Computed values

## dissociative attachment of a free electron to MgCl(NCO) (gas phase, products Mg(NCO)⁻ and Cl)
ωB97M-V//ωB97X-D3(BJ) results
remark: not checked against measurements
thermochemical onset at 0 K: 3.15 eV